Simulation summary

Task: estimate the DFT (r2SCAN) result for ScNaSi2O6 [C2/c].
Answer: density 3.21 g/cm³, E_compound − E_competing phases -32 meV per atom and atomization energy per atom 6.31 eV atom⁻¹

Task: estimate the DFT (r2SCAN) result for UCo6Ge6 [P6/mmm].
Answer: max. atomic moment 1.86 μB, magnetization 0.19 T, magnitude of the spin polarization at the Fermi level 19 % and magnetic energy difference ΔE = E_other − EFM (lowest-energy other order) 8 meV per magnetic atom

Q: What does RPBE give for a (100)-oriented surface of strontium zirconium nitride (SrZr3N4) [I4/mmm] (remark: on (100), C next to Zr, H to N)?
A: The RPBE dissociative adsorption energy of CH4 (adjacent fragments) is 0.58 eV.

Task: estimate the DFT (r2SCAN) result for ScFe48Sn15 [Fmm2].
Answer: total magnetic moment per atom 1.98 μB per atom

Q: What does DD-r²SCANH with spin-orbit coupling give for calcium yttrium oxide (CaY2O4) [Fd-3m]?
A: The calculated energy band gap is 7.16 eV.

Q: What does hybrid DFT (HSE06) give for scandium zirconium oxide (Sc2Zr3O9) [C2/m]?
A: The calculated smallest valence-to-conduction band separation at the same k-point is 3.66 eV and the calculated SOC-corrected band gap is 3.55 eV.

Task: estimate the DFT (r2SCAN) result for a neutral Pb-site vacancy (VPb) in lead titanium tin oxide (PbTi2SnO6) [Amm2] (Pb-rich).
Answer: defect formation energy 2.93 eV

Task: estimate the hybrid DFT (HSE06) result for Ca3AlSb3 [Pnma].
Answer: atomic volume 29.7 Å³ per atom

Q: What does hybrid DFT (HSE06) give for lead indium hafnium oxide (Pb7In16HfO40) [Fmm2]?
A: The calculated energy band gap is 1.81 eV.

Task: estimate the DFT (PBEsol) result for CaRhBi intermetallic [Pnma].
Answer: formation energy from the elements -0.58 eV atom⁻¹

Q: What does DFT (r2SCAN) give for platinum tin rhenium sulfide (Pt7Sn8ReS8) [P1]?
A: The bulk elastic modulus is 121 GPa.

Task: estimate the hybrid DFT (HSE06) result for magnesium beryllium telluride (MgBe2Te3) [Cc].
Answer: calculated smallest valence-to-conduction band separation at the same k-point 3.10 eV

Q: What does a learned potential, on slabs that it relaxed and DFT didn't give for Ti5VFe4 [P4/mmm]?
A: The weighted surface energy ⟨γ⟩ from the Wulff construction (slabs optimised with an ML potential, not with DFT) is 2.87 J/m2, the area fraction of the dominant facet family in the Wulff shape (MLIP-relaxed slabs, no DFT relaxation) is 22 %, the equilibrium crystal shape (ECS) flatness (slabs relaxed by ML potential, not DFT) is 1.07, the elongation of the equilibrium crystal shape from slabs relaxed with a machine-learned potential rather than DFT is 1 and the sphericity of the equilibrium crystal shape from slabs relaxed with a machine-learning potential rather than DFT is 0.97.

Task: estimate the DFT (r2SCAN) result for Ag8In3 intermetallic [C2/m].
Answer: shear elastic modulus 21 GPa and Young's modulus 59 GPa

Q: What does DFT (r2SCAN) give for Ca6Ir2In intermetallic [Immm]?
A: The density is 4.83 g/cm³, the E_compound − E_competing phases is 23 meV per atom and the atomization energy per atom is 3.63 eV atom⁻¹.

Q: What does r²SCAN+rVV10 give for a (110)-oriented surface of zirconium tin oxide (ZrSnO4) [Cmmm]?
A: The surface energy is 1.59 J/m2.